Calculated properties

We ran r2SCAN+rVV10 on RuO4 adsorbed on a full inhibitor layer of acetic acid (bound by AcOH → C2H3O2* + ½ H2; 5.6 per nm²), less one molecule per cell, on clean (100) surface of TiN (lateral cell area: 1.78 nm²) (remark: its electronic state is in doubt) and found that its minimum interatomic distance between O of the adsorbed molecule and Ti of the substrate surface is 1.76 Å, its vertical distance of the precursor's Ru above the undisturbed layer's highest heavy atom is -0.7 Å and its total Bader charge of the adsorbed molecule is -1.59 e.